r2SCAN+rVV10 run on bare (0001)-oriented β-Si3N4 surface, band of the C-H stretch of CH3 bonded to two Si (the 3rd highest in wavenumber of 3 such; one mode per cell) at the reacting site after the step SiMe3(NMe2) → SiMe3* + NMe2*, 1.5 nm² cell (remark: not checked against measurements; the product may have lower forms) finished: I_IR per cell (E ⊥ surface) = 24 km/mol